Q: What does PET-OMat-S (machine-learned potential) give for vanadium replacing Ga in D03 GaFe3 (substitution level 1/8)?
A: The substitution energy is -0.13 eV.

Q: What does HISS give for Cd replacing Zn (CdZn) in Cu9Zn2Ge (copper zinc germanide) in P4/mmm (substitution level 1/8)?
A: The density of states within about 0.4 eV of the Fermi level is 0.203 states/eV per atom.

Task: estimate the HSE12s result for a free-standing 2D crystal of CrSeI in P2_1/m (2 ML).
Answer: magnetic moment 1.00 μB per atom

Task: estimate the vdW-DF3-opt1 result for S replacing N (SN) (site 1 of 5) in Al5InN5As in P3m1 (substitution level 1/15) (remark: doubtful: it includes the strain energy of another functional's geometry).
Answer: substitution energy 1.96 eV

Q: What does r²SCAN+D3(BJ) give for the (110) surface of ordered Hf0.8Ti0.2N in I4/m (19.9-Å-thick slab)?
A: The density of states within about 0.2 eV of the Fermi level is 0.405 states/eV per atom.

Q: What does r2SCAN give for Zr5TaN6 (zirconium tantalum nitride) in Pm?
A: The lattice constant a is 3.146 Å, the lattice constant b is 5.486 Å and the lattice constant c is 8.336 Å.

Q: What does SCAN+rVV10 give for a free-standing 2D crystal of LaGeI in P-3m1 (2 ML) (remark: doubtful)?
A: The density of states within about 0.2 eV of the Fermi level is 0.295 states/eV per atom.

Q: What does optB88-vdW give for the (10-10) surface of Ba3Se2Po in P-3m1 (12.3-Å-thick slab)?
A: The calculated smallest direct gap is 1.077 eV.